Calculated properties

Crystal; Symmetry; System; Functional; Remark; Result
rhombohedral CaMnF6; R-3m, no. 166; -; N12; -; atomic volume 11.4 A^3/atom
monoclinic HfS3 (hafnium trisulfide); P21/m, no. 11; -3% uniaxial strain parallel to [010]; rev-vdW-DF2; -; atomic volume 20.1 A^3/atom
trigonal Sr3Mg2Cu2As4; P-3m1, no. 164; -; DFT-PBEsol; -; "C13 29.11 GPa; C33 89.55 GPa; C44 40.85 GPa; isotropic Poisson ratio (VRH) 0.212; longitudinal sound velocity v_l (polycrystalline) 4.839 km/s; transverse acoustic velocity v_T in polycrystalline form 2.926 km/s"
tetragonal TiCoSi; P4/nmm, no. 129; at 15 gigapascals; DFT (r2SCAN); -; ΔV/V_0 -6.803 %
hexagonal Sr2AuGa3; P-6m2, no. 187; -; MS2; doubtful: it includes the strain energy of another functional's geometry; E_f -0.55 eV atom⁻¹
Cd3S2Se; Immm; -; hybrid DFT (HSE06); -; lowest optical phonon frequency at Γ (imaginary shown as negative) 57.71 cm^-1
Ti2ZrNi; P4/mmm; -; DFT (LDA); -; calculated bandgap 0.00 eV
HfZrSnC; P63mc; -; DFT (r2SCAN); -; atomic volume 17.7 A^3/atom
orthorhombic MoCo2; Immm, no. 71; ε_biax = +3% in the (001) plane, all other strains zero; PBEsol+DMFT; -; "largest long-lived d-shell local moment in the paramagnetic state 0.491 μ_B; max. d-shell μ_inst 1.789 μ_B; mass enhancement m*/m 1.802"
trigonal BaZnSbH; P3m1, no. 156; -; DFT (r2SCAN); -; effective mass of electrons 0.17 m0
cubic Ta3Te; Pm-3n, no. 223; -; hybrid DFT (HSE06); -; N(E) within ~0.2 eV of E_F 0.417 states/eV per atom
In4N2PBi; P3m1; -; PBEsol+D3(BJ); -; N(E) within ~0.2 eV of E_F 0.249 states/eV per atom
trigonal Rb2AgRhH6; P-3m1, no. 164; -3% biaxial strain parallel to (0001); PET-MAD-S 1.6 (machine-learned potential); -; atomic volume 15.5 A^3/atom
tetragonal Ag4SnSb; P4mm, no. 99; -; DFT (r2SCAN); -; "C33 131.7 GPa; C44 8.48 GPa; free-carrier plasma energy averaged over all directions 5.961 eV; free-carrier plasma energy in the ab plane 6.423 eV; c-axis Drude plasma frequency 4.908 eV; direction-averaged ρλ 14.05 10⁻¹⁶ Ω m²"
rhombohedral RbYIn2F6; R3, no. 146; at 3 gigapascals; DFT-PBEsol; without LO-TO splitting; highest phonon wavenumber at q = 0 (without LO–TO splitting) 460 cm^-1
monoclinic AgHgBi2As2; Pm, no. 6; -; PET-OMat-S (machine-learned potential); -; "modulus of rigidity (Hill average) 7.42 GPa; polycrystalline Young's modulus (Hill) 20.79 GPa; isotropic Poisson ratio (VRH) 0.402; longitudinal sound velocity v_l (polycrystalline) 2.244 km/s; transverse acoustic velocity v_T in polycrystalline form 0.909 km/s; Debye temperature derived from elastic moduli 102.1 K"
tetragonal Hf2SnBi3; P-4m2, no. 115; -; r²SCAN+SOC; -; atomic volume 25.8 A^3/atom
rhombohedral BaLa2Pt; R3m, no. 160; -; HSE12s; without LO-TO splitting; highest phonon wavenumber at q = 0 (without LO–TO splitting) 125 cm^-1
rhombohedral SrGa2P2; R-3m, no. 166; -; PET-OMat-S (machine-learned potential); -; lowest optical phonon frequency at Γ (imaginary shown as negative) 84.57 cm^-1
monoclinic CsTlTeSe4; Cm, no. 8; -; DFT-PBEsol; -; atomic volume 31.3 A^3/atom
rhombohedral Pb4CdSTe4; R3m, no. 160; -; PET-OMat-S (machine-learned potential); -; atomic volume 32.3 A^3/atom
Zr5AlC2; P-6m2; -; WC; doubtful: it includes the strain energy of another functional's geometry; E_f -0.60 eV atom⁻¹
trigonal LuAlWO6; P312, no. 149; -; LAK; -; effective mass of electrons 1.24 m0
orthorhombic ordered Sn0.5Ge0.25Si0.25O2; Cmm2, no. 35; -; DFT (r2SCAN); -; hole effective mass (harmonic mean over directions) 1.520 m0
orthorhombic LaAgZnAl2; Imm2, no. 44; -; DFT-PBEsol; -; electrical resistivity at 300 K 20.4 μΩ·cm
CrMo3Ru2; R-3m; -1.2% biaxial strain in the (11-20) plane; DFT-PBEsol; -; "N(E) within ~0.2 eV of E_F 0.699 states/eV per atom; energy relative to the unstrained structure 6.305 meV per atom; half-trace of the in-plane stress tensor (compression negative) -5.808 GPa"
tetragonal Cu3AgCl4; I-42m, no. 121; -; hybrid DFT (HSE06); -; lowest optical phonon frequency at Γ (imaginary shown as negative) 35.46 cm^-1
orthorhombic Rb3AuI2; Immm, no. 71; -; DFT (r2SCAN); without LO-TO splitting; highest phonon wavenumber at q = 0 (without LO–TO splitting) 87 cm^-1
tetragonal FeRh3Al2; P4/mmm, no. 123; uniaxial strain ∥ [100]: +3%, transverse dimensions constant; DFT (r2SCAN); -; "N(E) within ~0.2 eV of E_F 0.392 states/eV per atom; electron spin polarization in an energy window around E_F -42.87 %; maximum spin magnetic moment on a single atom 3.474 μ_B; energy relative to the unstrained structure 11.11 meV per atom; uniaxial stress (+ tensile, − compressive) 8.166 GPa"
trigonal RuIr2; P-3m1, no. 164; -; DFT (r2SCAN); -; atomic volume 14.1 A^3/atom
ZnGaSnSb3; Imm2; -; DFT-PBEsol; -; atomic volume 30.3 A^3/atom
orthorhombic ordered Ba0.25Ca0.75Se; Cmmm, no. 65; same cell size and shape as BaCa3S4; DFT (r2SCAN); -; "lowest optical phonon frequency at Γ (imaginary shown as negative) 70.36 cm^-1; ε_∞ (isotropic average) 5.377; isotropically averaged refractive index n(λ → ∞) 2.319"